Q: What does hybrid DFT (HSE06) give for Ag2CuIn (I4/mmm, #139) (in the Pd2CuIn lattice)?
A: The DOS within ~0.2 eV of EF is 0.210 states/eV per atom and the average vF is 16.15 10⁵ m/s.